PET-MAD-S 1.6 (machine-learned potential) predicts that trigonal Nb4CN3 (space group P3m1, trigonal) has an energy of formation of -0.71 eV per atom.
DFT-PBE gives trigonal Ge3Sn2C3 (space group P3m1, trigonal) an energy of formation of 0.42 eV per atom.
WC predicts that LaTi2BiO6 (space group R32) has an energy of formation of -2.72 eV per atom.
TPSS predicts that cubic K2PtH6 (space group Fm-3m, cubic) has an energy of formation of -0.35 eV per atom.
DFT-PBE gives hexagonal La2SSe2 (space group P-6m2, hexagonal) an energy of formation of -1.81 eV per atom.
PET-OMat-S (machine-learned potential) gives Ta3NbP4 (space group Pmmm) an energy of formation of -0.46 eV per atom.
DFT-PBE gives tetragonal W3MoO12 (space group P4/mmm, tetragonal) an energy of formation of -2.08 eV per atom.
DFT-PBE predicts that hexagonal Y2STe2 (space group P-6m2, hexagonal) has an energy of formation of -1.49 eV per atom.
DFT-PBE predicts that B1 SiC has an energy of formation of 0.47 eV per atom. When SiC (3C, F-43m) is measured, the formation enthalpy is -62.7 kJ/mol, or -0.325 eV/atom (298 K).
DFT-PBE predicts that TlInN2 (space group P3m1) has an energy of formation of 0.40 eV per atom.
DFT-PBE predicts that monoclinic PdPtSi2 (space group P2_1/m, monoclinic) has an energy of formation of -0.61 eV per atom.
DFT (LDA) predicts that monoclinic ZrGe2SiTe8 (space group C2/m, monoclinic) has an energy of formation of -0.10 eV per atom.